Calculated properties

At the r2SCAN+DMFT at 600 K with a fixed double counting, paramagnetic level, TiNb4Te8 in P63/mmc (double counting: fixed, bands: r2scan, kelvin: 600) shows an energy gap from paramagnetic DMFT of 0.0 eV, a max. long-lived local moment m_z (DMFT, PM phase) of 0.69 μ_B and a largest equal-time local moment ⟨m_z²⟩^(1/2) from dynamical mean-field theory (DMFT) of 1.74 μ_B.

According to PBEsol+DMFT at 600 K, paramagnetic, the manganese titanium nitride MnTiN in P4/nmm, No. 129 (double counting: following, bands: pbesol, kelvin: 600) has an energy gap from paramagnetic DMFT of 0.0 eV, a DMFT quasiparticle mass enhancement m*/m_b of 3.30, a Sommerfeld constant per formula unit calculated within DMFT of 18.2 mJ/(mol K²), a max. long-lived local moment m_z (DMFT, PM phase) of 1.80 μ_B and a largest equal-time local moment ⟨m_z²⟩^(1/2) from dynamical mean-field theory (DMFT) of 2.67 μ_B.